We ran RPBE on r²SCAN+rVV10 geometries on the short-circuited Ru(0001)/Pca2_1-Hf₀.₅Zr₀.₅O₂(111)/Ru(0001) heterostructure (cation-ordered monodomain film of 6 cation layers, hcp Ru strained to the film lattice, sharp interfaces, P relative to cubic fluorite, top interface with 1/2 excess F per terminal cation, P toward the top electrode) (remark: the same calculation in HSE06 missed its lab check) and found that its electron Schottky barrier height with polarization pointing away from the interface is 1.68 eV, its Φn (P pointing toward the interface) is 1.92 eV, its p-type SBH (polarization away from the interface) is 2.50 eV and its φBp at the interface where P points from the film into the electrode is 2.27 eV.

When the short-circuited W(110)/Pca2_1-Hf₀.₅Zr₀.₅O₂(001)/W(110) heterostructure (t = 8 cation layers, ordered alloy, bcc W strained to film, monodomain, abrupt interfaces, P = 0 for cubic fluorite, +1/2 N per outermost cation at top interface, P down (away from top)) is calculated with r²SCAN+rVV10 (remark: the same calculation in HSE06 missed its lab check), the electron Schottky barrier height with polarization pointing away from the interface is 1.81 eV, the Φn (P pointing toward the interface) is 1.92 eV, the p-type SBH (polarization away from the interface) is 2.81 eV and the φBp at the interface where P points from the film into the electrode is 2.70 eV.

We ran r²SCAN+rVV10 on a parallel-plate capacitor of wurtzite-type Al₀.₆₇Sc₀.₃₃N(0001) with both Al(111) plates grounded (8 cation planes thick, ordered alloy with zigzag chains of the rarer cation, fcc Al strained to fit the film, abrupt single-domain model, with 1/3 F added for each outermost cation at its top interface, polarized toward the top interface) (remark: the same calculation in HSE06 missed its lab check; an electrode reconstructed) and found that its electron Schottky barrier height with polarization pointing away from the interface is 0.77 eV, its Φn (P pointing toward the interface) is 0.70 eV, its p-type SBH (polarization away from the interface) is 2.43 eV and its φBp at the interface where P points from the film into the electrode is 2.50 eV.

We ran spin-polarized r²SCAN+rVV10 on geometries relaxed without spin on a shorted PbTiO₃ FeCAP (P4mm phase, (001) orientation) with SrO-terminated SrRuO₃(001) on both sides (17 cation planes thick, ending in TiO2, cubic perovskite SrRuO3 strained to fit the film, abrupt single-domain model, with Al in place of all the outermost cations at its top interface, polarized toward the top interface, reached by spontaneous reversal from the opposite polarity) (remark: the same calculation in HSE06 missed its lab check; sensitive to spin; carriers spilled into the film in r2SCAN+rVV10, so barriers and fields reflect a pinned band edge, not the interface) and found that its electron Schottky barrier height with polarization pointing away from the interface is 1.97 eV, its Φn (P pointing toward the interface) is 1.01 eV, its p-type SBH (polarization away from the interface) is 0.03 eV and its φBp at the interface where P points from the film into the electrode is 0.99 eV.

We ran PBEsol with a finer k-mesh on r²SCAN+rVV10 geometries on a parallel-plate capacitor of wurtzite-type Al₀.₆₇Sc₀.₃₃N(0001) with both Pt(111) plates grounded (8 cation planes thick, ordered alloy with zigzag chains of the rarer cation, fcc Pt strained to fit the film, abrupt single-domain model, with Al in place of all the outermost cations at its top interface, polarized away from the top interface) (remark: the same calculation in HSE06 missed its lab check) and found that its electron Schottky barrier height with polarization pointing away from the interface is 1.62 eV, its Φn (P pointing toward the interface) is 1.82 eV, its p-type SBH (polarization away from the interface) is 1.21 eV and its φBp at the interface where P points from the film into the electrode is 1.00 eV.